Computed values

With DFT-PBEsol, we obtain for HfNbTi2Si4 (Pmmm) (-1.6% biaxial strain in the (100) plane) a D(E) averaged from about 0.2 eV below to about 0.2 eV above E$_{F}$ of 0.570 states/eV per atom, an E$_{strained}$ − E$_{unstrained}$ of 5.489 meV per atom and an average in-plane normal stress (+ tensile, − compressive) of -3.492 GPa.
With DFT-PBE, we obtain for K2ZnHgBr6 (P4/mmm) (at 4.5 GPa) a D(E) averaged from about 0.2 eV below to about 0.2 eV above E$_{F}$ of 0.045 states/eV per atom.
With DFT-PBE, we obtain for Si$_{2}$CGe (P3m1) (under an applied pressure of 4 GPa) a D(E) averaged from about 0.2 eV below to about 0.2 eV above E$_{F}$ of 0.269 states/eV per atom.
With DFT-PBE, we obtain for rock-salt NbC (Fm$\bar{3}$m) (+1.6% biaxial strain parallel to (001), zero out-of-plane strain) a D(E) averaged from about 0.2 eV below to about 0.2 eV above E$_{F}$ of 0.388 states/eV per atom, a mean Fermi velocity ⟨v$_{F}$⟩ of 7.773 10⁵ m/s, an E$_{strained}$ − E$_{unstrained}$ of 12.96 meV per atom and an average in-plane normal stress (+ tensile, − compressive) of 11.34 GPa.
Calculations on WTiO$_{4}$ (Cmmm) (under biaxial strain of +1% in the (010) plane) with DFT-PBEsol yield a D(E) averaged from about 0.2 eV below to about 0.2 eV above E$_{F}$ of 0.612 states/eV per atom, an E$_{strained}$ − E$_{unstrained}$ of 3.935 meV per atom and an average in-plane normal stress (+ tensile, − compressive) of 6.093 GPa.
Calculations on YAs (Fm$\bar{3}$m) (constrained to the LaAs lattice) with DFT-PBEsol yield a D(E) averaged from about 0.2 eV below to about 0.2 eV above E$_{F}$ of 0.102 states/eV per atom.
With DFT (LDA), we obtain for CsCl-type TiRu (under biaxial strain of +1.6% in the (110) plane) a D(E) averaged from about 0.2 eV below to about 0.2 eV above E$_{F}$ of 0.277 states/eV per atom and a mean Fermi velocity ⟨v$_{F}$⟩ of 6.476 10⁵ m/s.
With DFT-PBE, we obtain for In$_{4}$NAs$_{3}$ (Pmm2) (under biaxial strain of +2% in the (010) plane) (remark: doubtful: the average over energy may be far from the value at the Fermi level itself, and can even change the other way) a D(E) averaged from about 0.2 eV below to about 0.2 eV above E$_{F}$ of 0.049 states/eV per atom.
Calculations on IrNi$_{3}$Si$_{4}$ (Pm) (under biaxial strain of +1.5% in the (010) plane) with rSCAN yield a D(E) averaged from about 0.2 eV below to about 0.2 eV above E$_{F}$ of 0.255 states/eV per atom.
Calculations on MgSnS$_{2}$ (P4/mmm) (constrained to the MgSnSe$_{2}$ lattice) with DFT-PBE yield a D(E) averaged from about 0.2 eV below to about 0.2 eV above E$_{F}$ of 0.047 states/eV per atom, a VRH shear modulus G of 26.35 GPa, a Young's modulus E in the Hill approximation of 62.91 GPa, a C11 of 70.05 GPa, a C12 of 16.70 GPa and a C13 of 16.15 GPa.
With DFT-PBEsol, we obtain for CuSn (P4/mmm) a D(E) averaged from about 0.2 eV below to about 0.2 eV above E$_{F}$ of 0.388 states/eV per atom.
Calculations on In$_{2}$Se$_{2}$HI (Pmm2) with DFT (LDA) yield a D(E) averaged from about 0.2 eV below to about 0.2 eV above E$_{F}$ of 0.526 states/eV per atom.
With DFT (LDA), we obtain for PdCo (P3m1) a D(E) averaged from about 0.2 eV below to about 0.2 eV above E$_{F}$ of 0.996 states/eV per atom, a mean Fermi velocity ⟨v$_{F}$⟩ of 3.329 10⁵ m/s, a near-E$_{F}$ spin polarization of -57.90 % and a largest local spin magnetic moment μ$_{spin}$ of 1.841 Bohr magnetons. Measurements on PdCo (phase not stated) find an ordered moment of 2 μB (for Co, neutron diffraction).
With SCAN, we obtain for TaSnSe$_{4}$ (P$\bar{3}$m1) a D(E) averaged from about 0.2 eV below to about 0.2 eV above E$_{F}$ of 0.327 states/eV per atom.
With WC, we obtain for rock-salt HfC (Fm$\bar{3}$m) a D(E) averaged from about 0.2 eV below to about 0.2 eV above E$_{F}$ of 0.142 states/eV per atom.
With DFT-PBEsol, we obtain for MgFe$_{2}$B$_{2}$ (I4/mmm) (remark: not the ground state) a D(E) averaged from about 0.2 eV below to about 0.2 eV above E$_{F}$ of 0.459 states/eV per atom, a near-E$_{F}$ spin polarization of -45.56 % and a largest local spin magnetic moment μ$_{spin}$ of 1.280 Bohr magnetons.
With WC, we obtain for LiNiO$_{2}$ (P4/mmm) a D(E) averaged from about 0.2 eV below to about 0.2 eV above E$_{F}$ of 0.730 states/eV per atom, a mean Fermi velocity ⟨v$_{F}$⟩ of 3.399 10⁵ m/s and a largest local spin magnetic moment μ$_{spin}$ of 0.000 Bohr magnetons.
With PBE+D3, we obtain for LaCeCu$_{2}$Sn$_{2}$ (P$\bar{3}$m1) (remark: doubtful) a D(E) averaged from about 0.2 eV below to about 0.2 eV above E$_{F}$ of 1.204 states/eV per atom and a near-E$_{F}$ spin polarization of 72.08 %.
With DFT-PBEsol, we obtain for TiCoSi (P$\bar{6}$2m) (+2% uniaxial deformation along [1$\bar{1}$00], cell otherwise fixed) a D(E) averaged from about 0.2 eV below to about 0.2 eV above E$_{F}$ of 0.774 states/eV per atom, an E$_{strained}$ − E$_{unstrained}$ of 4.790 meV per atom and a stress along the uniaxial loading direction (positive for tension) of 6.220 GPa.
Calculations on MoRu$_{3}$ (Imm2) (uniaxial strain ε = +1.5% along [001]) with DFT-PBEsol yield a D(E) averaged from about 0.2 eV below to about 0.2 eV above E$_{F}$ of 0.847 states/eV per atom, a mean Fermi velocity ⟨v$_{F}$⟩ of 4.916 10⁵ m/s, an E$_{strained}$ − E$_{unstrained}$ of 4.161 meV per atom and a stress along the uniaxial loading direction (positive for tension) of 6.492 GPa.
Calculations on RhAl$_{3}$ (Pm$\bar{3}$m) with SCAN yield a D(E) averaged from about 0.2 eV below to about 0.2 eV above E$_{F}$ of 0.288 states/eV per atom and a mean Fermi velocity ⟨v$_{F}$⟩ of 6.854 10⁵ m/s.
With DFT (LDA), we obtain for FeCo$_{4}$ (I4/mmm) (uniaxial strain ε = -2% along [100]) a D(E) averaged from about 0.2 eV below to about 0.2 eV above E$_{F}$ of 1.117 states/eV per atom, a near-E$_{F}$ spin polarization of -40.21 % and a largest local spin magnetic moment μ$_{spin}$ of 2.392 Bohr magnetons.
Calculations on Ga$_{2}$TeSe (P4/mmm) with TPSS (remark: doubtful) yield a D(E) averaged from about 0.2 eV below to about 0.2 eV above E$_{F}$ of 0.443 states/eV per atom and a mean Fermi velocity ⟨v$_{F}$⟩ of 7.856 10⁵ m/s.
With DFT-PBEsol, we obtain for TiMoSeS (P3m1) (uniaxial strain ε = +1.5% along [11$\bar{2}$0]) a D(E) averaged from about 0.2 eV below to about 0.2 eV above E$_{F}$ of 0.710 states/eV per atom, a mean Fermi velocity ⟨v$_{F}$⟩ of 3.725 10⁵ m/s, an E$_{strained}$ − E$_{unstrained}$ of 1.757 meV per atom and a stress along the uniaxial loading direction (positive for tension) of 2.521 GPa.